## C₁₂H₁₁NO₃ (space group P1̄, no. 2)
HSE results
theoretical smallest direct band-gap energy Eg,dir: 4.37 eV
bandgap calculated with spin–orbit coupling (SOC): 4.23 eV

## cesium diuranate (Cs₂U₂O₇) (space group C2/m, no. 12)
r²SCAN results
mean Bader basin volume V_Bader of Cs: 35.0 Å^3
mean Bader basin volume V_Bader of U: 15.2 Å^3
mean Bader basin volume V_Bader of O: 16.8 Å^3